Compound & System & Theory & Remark & NQCC C_Q for ¹⁷O [MHz] \\
\hline
InGaZnO4 in the amorphous phase & O atom (bonded to 1 In, 1 Ga and 1 Zn; 3.74 Å from the defect) at an O vacancy (charge +2; the missing O was bonded to 1 In and 3 Zn; nearest metals Zn at 2.2 Å, In at 2.2 Å, Zn at 2.4 Å, Zn at 2.5 Å and Zn at 3.3 Å) & LAK on r²SCAN geometries & such values missed their lab check; a learned potential made the glass & 4.17 \\